1. HfZrO4 (HZO) (space group Pc), nitrogen dopant on an oxygen site (N(O)), O site, 2 Hf + 1 Zr neighbours at a mean 2.11 Å, net moment 1 μB at charge +2 and 0 μB at charge +1, metastable form at charge +2: r2SCAN meta-GGA (remark: such values missed their lab check) PL FWHM (0 K, electron capture, initial charge +2) 0.55 eV